First-principles data

crystal  space group  system  method  remark  result  expt.
Al-doped In₂O₃ (Ia-3, 4.8×10²⁰ cm⁻³, 1.56% of In sites substituted)  -  neutral dopants periodically arranged on sites of symmetry -3 with 6-fold oxygen coordination, undoped lattice constants from r2SCAN, SOC omitted  r2SCAN  not checked against measurements; another form is close in energy, and other methods may prefer it  number of free carriers per dopant atom in the host bands 0.00  -
fluorinated monoclinic HfO₂(001), with 7.6 bridging F per nm², after adsorbing 1.9 HF per nm²  -  surface area of 1.05 nm² per cell  r2SCAN+rVV10  the starting surface has a lower form  mean net atomic charge (Bader) of added H with 1 O neighbours 0.66 e; d_H-O (avg.), added H bound to 1 O 0.972 Å  -
isolated neutral Nb–Pt atom pair  -  lowest electronic state found, relative to the separated-atom limit  scalar-relativistic PBE0  not checked against measurements  interaction energy at a separation of 0.35 Å 10704.7 eV; interaction energy at a separation of 0.4 Å 7354.8 eV; interaction energy at a separation of 0.45 Å 5134.3 eV; interaction energy at a separation of 0.5 Å 3635.4 eV; interaction energy at a separation of 0.6 Å 1962.7 eV; interaction energy at a separation of 0.7 Å 1135.2 eV  -
α-quartz SiO2  P3221  B on Si's site next to a vacancy of O, charge 0, spin 1/2, about C1 symmetry, nucleus: Si with 3 O at 1.62 to 1.63 Å, with the most spin  PBEsol on HSE06 geometries  the isotropic part lacks core polarization  isotropic hyperfine interaction with the ²⁹Si nucleus -1137 MHz; b(²⁹Si) (A∥ = a + 2b) -53.9 MHz  -
reaction Al(acac)(CH3)2* → Al(acac)(CH3)* + CH3* on Al/Sc-terminated Al3Sc(111)  -  acac: acetylacetonate  harmonic transition-state theory on RPBE//rev-vdW-DF2  -  lg(k_rev/s⁻¹) at 300 °C, site-normalised, unit coverages 5.3; log10 of the fraction of gas-phase collisions with the surface that lead to reaction at 300 °C -18.0  -
zinc-blende InP  F-43m  F on P's site, charge +2, F relaxed off the site, no free-carrier scattering, 1e20 defects/cm³  PBEsol (partly with r2SCAN force constants) + T-matrix and Boltzmann transport  the same calculation in r2SCAN missed its lab check on dopants that give free carriers; the defect's scattering is probably a little low; rough, as an atom is too loosely held to be harmonic  relative reduction in κ_ph (300 K) 78 %; 300 K thermal resistivity rise due to defects 69 m K/kW  -
an O vacancy near the interface of amorphous SiO2 on amorphous InGaZnO4 (model 2)  -  1.2 Å into the amorphous InGaZnO4 from interface 1, total charge 0, reaction: the O vacancy + H2 → 2 H on its cations  HISS  one path at one site in one model; an end point may not be fully relaxed; not checked against measurements  energy barrier from the initial state to the transition state 1.21 eV  -
atomic F adsorbed on Ru/Si-terminated RuSi(110) (CsCl structure)  -  in-plane cell area 0.97 nm²  r2SCAN+rVV10//rev-vdW-DF2  not checked against measurements; the surface itself rearranges; at best metastable in rev-vdW-DF2; lies above a mixture of thinner and denser layers in rev-vdW-DF2; may be too high, as it was run without spin; may be far too high, as forms that rebuild the surface were set aside  E_form per adsorbate (mean, 14.4 nm⁻², F₂(g) reference) -3.39 eV  -
amorphous HfO₂/amorphous InGaZn₄O₇ heterostructure  -  added N atom (bonded to 1 N at 1.51 Å, 1 Ga at 1.86 Å, 1 Zn at 1.99 Å and 1 Hf at 2.09 Å; 0.5 Å into the amorphous InGaZn4O7 from the interface) at an O vacancy with 2 N in place of 2 O beside it (charge +2; 0.8 Å into the amorphous InGaZn4O7 from the interface) in a stack  r2SCAN ΔSCF on HSE06 geometries  atoms' shifts narrowly missed their lab check; one small model of the interface; includes a wider rearrangement of the stack; atoms move off their sites  E_B(N 1s) with respect to the VBM of a-InGaZn₄O₇, calibrated with a single experimental peak 396.22 eV  -
wurtzite AlN with Zn on 4.17% of the cation sites and O on 4.17% of the anion sites  -  stress-free, one quasi-random Al46Zn2N46O2 cell  r2SCAN+rVV10  -  basal-plane static dielectric constant at fixed strain 7.83; static dielectric constant along c at fixed strain 9.19  -
the gas-phase reaction MoO2Br2 + cyclo[NHSiH2NHSiH2] → MoO2(NHSiH2NHSiH2Br)Br  -  second reactant: a molecular model of a silazane ring of two Si; surface modeled: silicon nitride  ωB97X-D3(BJ)  a structure keeps a stray imaginary mode  internuclear distance of the reacting Si–N bond in the second reactant 1.73 Å; Mayer bond order of the reacting Si-N bond in the second reactant 1.05; Hirshfeld charge q(Si) at the reaction centre of the second reactant 0.42 e  -
reaction SiH4* + F* → SiH3* + HF* on Mo/Si-terminated tetragonal MoSi2(110)  -  -  RPBE//rev-vdW-DF2  not checked against measurements  energy change of the surface reaction, each species adsorbed on its own 0.82 eV  -
otherwise hydrogen-covered 4H-SiC(0001)  -  reaction H(g) + CH3* → CH2* + H2(g) (abstraction by a radical) at a surface Si atom, with an H-terminated Si neighbour, 0.98 nm² supercell  r2SCAN+rVV10  not checked against measurements  energy change on going from the separated reactants to the separated products -0.22 eV  -
zinc-blende cadmium sulfide  F-43m, cubic  Ag_Cd center  DD-RSH-CAM  a charge may not be stable; less sure for a partly filled d or f shell; a lower state may be missing; this method missed its lab check  charge-state transition level (+/0) referenced to the VBM 0.61 eV; charge-state transition level (+/0) under the CBM 2.07 eV; charge-state transition level (0/−) referenced to the VBM 0.78 eV; charge-state transition level (0/−) under the CBM 1.90 eV  CdS (P63mc): defect level above the valence band = 260 meV (for Ag, acceptor)
ordered Hf₀.₅Zr₀.₅O₂  Pc, monoclinic  C_O-V_O, polar orthorhombic phase, Hf and Zr in alternate (001) planes, charge -1, spin 1/2, on the O site with 1 Hf and 2 Zr at a mean 2.11 Å and the O site with 2 Hf and 2 Zr at a mean 2.19 Å, about C1 symmetry, nucleus: O with 2 Hf at 2.03 to 2.12 Å and 1 Zr at 2.17 Å, 3.19 Å from the atom with the most spin  PBEsol on HSE06 geometries  this charge is never the stable one  Fermi contact hyperfine coupling a_iso of ¹⁷O -12.5 MHz; oxygen-17 anisotropic hyperfine constant b, defined by A∥ = a + 2b -3.03 MHz; ¹⁷O nuclear quadrupole coupling e²Qq/h 1.23 MHz; spin density integrated over the atom's Voronoi cell 0.043 electrons  -
CH₂-bridged OSG (SiCOH) with CH₂ at 25% of the bridging sites (modeled as Si₃₂C₁₆O₄₈H₃₂)  -  reaction Si-O + HF → Si-F + H-O of one molecule with one Si-O bond, arithmetic mean across 3 typical bonds  r2SCAN on r2SCAN+rVV10 geometries  the same calculation in r2SCAN+rVV10 missed its lab check on reaction energies; the glass is a bond-switching model  reaction energy relative to the gas-phase molecule and the pristine glass (negative = exothermic) 0.47 eV  -
gas-phase reaction SnH3(NH2) → SnH3 + NH2  -  -  CCSD(T)//PBE0-D3(BJ)  not checked against measurements  bond dissociation energy at 298 K (as an enthalpy) 309.2 kJ/mol  -
a (111) superlattice of perovskite SrTiO3 and CaZrO3  -  1 and 1 cation planes in turn, stress-free, space group Pc, pseudocubic axes a ≤ b ≤ c, single domain at 0 K and fixed strain  LDA  the same calculation in r2SCAN+rVV10 missed its lab check; the cell is polar, so this may be a frozen ferroelectric's response; omits the quantum motion that keeps real SrTiO3 non-polar  relative permittivity perpendicular to the layers, evaluated between ±1 MV/cm 50.2; polarization induced by 1 MV/cm (normal to the layers, in the stiffer sense) 4.21 μC/cm²; energy density stored at 1 MV/cm (normal to the layers, in the stiffer sense) 2.08 J/cm³; polarization induced by 1 MV/cm (normal to the layers, in the softer sense) 4.50 μC/cm²; energy density stored at 1 MV/cm (normal to the layers, in the softer sense) 2.27 J/cm³  -
decomposition of surface-bound MoBr₄ to surface-bound MoBr₃ and Br on Mo(110) with 5.3 coadsorbed I atoms per nm²  -  in-plane cell area 1.12 nm²  r2SCAN+rVV10//rev-vdW-DF2  the same calculation in rev-vdW-DF2 missed its lab check on clean surfaces' barriers; the layer rearranges into a higher form than its reference, and a lower one may exist; the barrier may be too high, as the path starts above the reactants' lowest state; the barrier may be too low, as DFT didn't follow the whole path  activation barrier relative to the adsorbed reactant 1.52 eV; reverse activation energy relative to the separately adsorbed products 2.17 eV  -
wurtzite AlN with zirconium substituted on 6.25% of cation sites and a compensating cation-vacancy concentration of 2.08% of cation sites  -  zero stress, one Al₄₄Zr₃N₄₈ special quasirandom structure (SQS)  r2SCAN+rVV10  -  volumetric mass density 3.467 g/cm³; effective IR-active phonon frequency for E ⊥ c 653 cm^-1; effective polar-mode frequency along the c-axis 521 cm^-1  -
gaseous difluorocarbene (CF2)  -  C atom (bonded to 2 F), molecule in vacuo  r2SCAN on r2SCAN+rVV10 geometries  -  initial-state Bader charge of C (no core hole) 1.35 e; Bader charge on core-ionised C, counting the hole's positive charge 1.17 e  -
silicon  -  As_Si-C_Si, charge -1, C3v symmetry, atom: the defect's C, with 3 Si as neighbours  r2SCAN  -  largest wavenumber from the one-atom partial Hessian (rest of the lattice frozen) 721 cm^-1; Einstein wavenumber along the intermediate principal axis (all other atoms fixed) 704 cm^-1; Einstein wavenumber along the softest principal axis (all other atoms fixed) 305 cm^-1  -
wurtzite GaN  P63mc  Sn on Ga's site next to a vacancy of Ga, charge -1, spin 1/2, about C1 symmetry, nucleus: N with 4 Ga at 1.94 to 1.96 Å, 2.97 Å from the atom with the most spin, the lower in isotropic coupling's size of 2 such  HSE06  -  ¹⁴N A-tensor eigenvalue of smallest magnitude 3.14 MHz; ¹⁴N A-tensor eigenvalue of intermediate magnitude 3.14 MHz; principal ¹⁴N hyperfine coupling constant of largest magnitude 8.98 MHz; core-polarization contribution to the ¹⁴N isotropic hyperfine coupling constant -1.81 MHz  -
reaction Rh(CH2CHCHCH2)(Cp)* → Rh(cyclo[CCHCHCHCH])(CH2CHCHCH2)* + H* on Rh(211)  -  -  RPBE//rev-vdW-DF2  -  activation barrier relative to the adsorbed reactant 0.59 eV; E_TS relative to the gas-phase reactant -0.66 eV  -
cleavage of the Si–C bond in Si(OH)₃-CH₂CH₂SiH₃ (model cluster for SiC or SiCO) by aqueous OH⁻  -  associative attack at 1 molar etchant, with 3 more water molecules included explicitly  ωB97M-V/SMD//B3LYP-D4  this method missed its lab check  Gibbs energy change ΔG for forming the prereaction complex from the separated reactants at 25 °C -13.6 kJ/mol; activation free energy from the separated reactants to the first transition state (Si–O bond formation) at 25 °C 53.1 kJ/mol; ΔG of the adduct intermediate with respect to the separate reactants at 25 °C 28.4 kJ/mol; Gibbs free energy of TS2 (Si–C bond cleavage with H transfer) relative to the separated reactants at 25 °C 130.7 kJ/mol; G(product complex) − G(separated reactants) at 25 °C -105.3 kJ/mol  -
dissociative electron ionisation of an isolated ZnH molecule (products: Zn, H⁺, 2 e⁻)  -  -  PBE0-D3(BJ)//ωB97X-D3(BJ)  not checked against measurements  reaction threshold energy from thermochemistry at 0 K 14.55 eV  -
zinc-blende ZnSe  F-43m  interstitial Ru  HSE06  -  shortest Ru–Zn bond length, q = +2 2.69 Å; shortest Ru–Zn bond length, q = +1 2.62 Å; shortest Ru–Zn bond length, q = 0 2.56 Å  -
a shorted capacitor of polar (Pca21) Hf0.5Zr0.5O2 (111) between Ru(0001) electrodes  -  6 cation planes thick, ordered alloy, hcp Ru strained to fit the film, abrupt single-domain model, polarization counted from cubic fluorite, with 1/2 N added for each outermost cation at its top interface, polarized away from the top interface  r2SCAN+rVV10  not checked against measurements  zero-field P_z of the mid-film structure (cubic fluorite reference) 30.7 μC/cm²; electric displacement field (D) at the film midplane 30.4 μC/cm²; relative change in out-of-plane lattice spacing from bulk to film center at the same in-plane lattice 0.0 %; mean out-of-plane polar cation–anion off-centring in the bulk material 0.17 Å  -
Re on Mo's site beside O on S's site in free-standing monolayer 2H-MoS2  -  -  HSE06  not checked against measurements  pairing energy (positive means attraction) for neutral pair from neutral constituents -0.10 eV  -
gaseous SiMe(OH)3  -  name: trihydroxy(methyl)silane  binary-encounter-Bethe (BEB) theory on Hartree-Fock orbitals with an ωB97M-V threshold  not checked against measurements  total ionisation cross section σ_ion for 12 eV electrons 0.0700 Å²; total ionisation cross section σ_ion for 15 eV electrons 0.474 Å²; total ionisation cross section σ_ion for 20 eV electrons 2.41 Å²; total ionisation cross section σ_ion for 30 eV electrons 5.82 Å²; total ionisation cross section σ_ion for 50 eV electrons 9.07 Å²; total ionisation cross section σ_ion for 70 eV electrons 10.1 Å²  -
amorphous Si3N4 with 4.3 NH2 and 4.3 NH per nm²  -  reaction Mo(cht)(CO)3 → Mo(cht)(CO)2* + CO (Mo(cht)(CO)3 = tricarbonyl(cycloheptatriene)molybdenum) at a full inhibitor layer of acetylacetone (enol) (bound by Hacac + NH2* → C5H7O2* + NH3; 3.4 per nm²), less one molecule per cell,, 1.16 nm² cell, gas at 10 Pa  transition-state theory on rev-vdW-DF2//r2SCAN+rVV10  not checked against measurements; from a constrained structure, not a true saddle; its edge-sharing tetrahedra may be unusually reactive; one patch of a glass that a learned potential made; the separated products may be too high; the slab has a lower form; with estimated vibrations  log10 of the site-normalized net reaction rate in s⁻¹ at 150 °C, with competing channels neglected -31.8; log10 of the site-normalized net reaction rate in s⁻¹ at 250 °C, with competing channels neglected -26.1; log10 of the site-normalized net reaction rate in s⁻¹ at 350 °C, with competing channels neglected -22.1  -
splitting of Si(CH₃)(OH)₂–OH (a cluster mimicking low-k organosilica) at the Si–O bond by HF₂⁻ under aqueous conditions  -  associative attack at 1 molar etchant, with 3 more water molecules included explicitly  ωB97M-V/SMD//B3LYP-D4  this method missed its lab check  electronic energy of the entrance-channel complex relative to the separated-reactant asymptote -56.5 kJ/mol; E_el(TS1) − E_el(separated reactants) for Si–F bond formation with H transfer -2.3 kJ/mol; electronic energy of intermediate 1 (adduct) referenced to the infinitely separated reactants -23.6 kJ/mol; electronic energy of TS2 (2 H transfers) relative to the separated reactants -8.9 kJ/mol; electronic energy of the second reaction intermediate (adduct) measured from the reactants at infinite separation -36.5 kJ/mol; electronic energy change from the isolated reactants to intermediate 3 (adduct) -34.9 kJ/mol  -